r2SCAN meta-GGA gives Sr4AgAu3P2Sb2 (space group Imm2) a mean distance from Au to its 3 nearest neighbours of 2.637 Å.
HSE06 hybrid DFT gives AuCuTlRbI4 (space group C2) a mean distance from Au to its 3 nearest neighbours of 2.661 Å and a mean distance from Cu to its 3 nearest neighbours of 2.587 Å.
GGA-PBEsol gives Au3AgY4Te2 (space group Imm2) a mean distance from Au to its 3 nearest neighbours of 2.635 Å.
GGA-PBEsol predicts that Bi2AuAgCaBa (space group C2/m) has a mean distance from Au to its 3 nearest neighbours of 2.831 Å and a mean distance from Ag to its 3 nearest neighbours of 2.845 Å.